Calculated properties

We ran LDA on Au5PdSn2 [Pmm2] and found that its formation energy is -0.14 eV per atom. When Rh3Ni2Al2P [Pbam] is calculated with PBE, the formation energy is -0.69 eV per atom. We ran PBEsol on In2AuSb3 [P-3m1] and found that its formation energy is -0.04 eV per atom. We ran PBE on LiCo6Pb4 [R-3m] and found that its formation energy is 0.34 eV per atom. We ran PBE on MgHgNF [P3m1] and found that its formation energy is -0.90 eV per atom. When ScTiO3 [R3m] is calculated with r2SCAN, the formation energy is -3.14 eV per atom. When Sn2Si3C4Ge [R3m] is calculated with rev-vdW-DF2, the formation energy is 0.25 eV per atom. We ran MACE-MPA-0 (machine-learned potential) on NiAgCu2 [P2] and found that its formation energy is 0.15 eV per atom. We ran MACE-MPA-0 (machine-learned potential) on PbRuO3 [I4/mcm] and found that its formation energy is -1.08 eV per atom. We ran PBE on a two-dimensional structure of NiCoSeTe (remark: doubtful) and found that its formation energy is -0.16 eV per atom. We ran r2SCAN on Ni3Ag3Sn2 [Pm] (remark: doubtful: it includes the strain energy of another functional's geometry) and found that its formation energy is 0.07 eV per atom. We ran PET-MAD-S 1.6 (machine-learned potential) on TaSiC2 [P3m1] and found that its formation energy is -0.11 eV per atom.